| compound | space group | method | remark | energy of mixing from Zn2Si and Pb2Si in the Fm-3m structure [meV/atom] |
|---|---|---|---|---|
| cubic PbZnSi | F-43m | WC | - | 161.8 |
| cubic Pb$_3$ZnSi$_2$ | Pn-3m | TM | doubtful: the cell and its end members may not have kept one structure | 154.3 |